Simulation summary

Formula & Symmetry & Case & Method & E_f [eV] \\
\hline
TaWS2Se2 & P3m1 & neutral S vacancy (next to 3 W), 24-atom cell, from the pure elements & PBE+D3(BJ) & 4.0 \\